First-principles data

Within r²SCAN ΔSCF, Mg on Hf's site next to S on O's site in monoclinic HfO2 in P21/c (charge -2, on the O site with 3 Hf at 2.04 to 2.14 Å, atom: Mg with 5 O at 1.96 to 2.40 Å and 1 S at 2.32 Å, part of the defect) (remark: such values missed their lab check, which had only other elements; the frozen core may make Mg's shifts 10 to 20% too large) is found to have a Mg 2p core-level binding energy shift relative to substitutional Mg on the Hf site in charge state -2 of -0.54 eV, an initial-state contribution to the Mg 2p core-level shift relative to substitutional Mg on the Hf site in charge state -2 of -0.27 eV and a final-state relaxation contribution to the Mg 2p BE shift (reference: Mg on the Hf sublattice at charge -2) of -0.27 eV.

Within HSE06 ΔSCF on r²SCAN geometries, a C–Mg defect pair (C_B–Mg_B) in BN in F-43m (charge -2, atom: Mg with 4 N at 1.81 to 1.85 Å, part of the defect) (remark: such values missed their lab check, which had only other elements; the frozen core may make Mg's shifts 10 to 20% too large) is found to have a Mg 2p core-level binding energy shift relative to substitutional Mg on the B site in charge state -1 of -0.28 eV.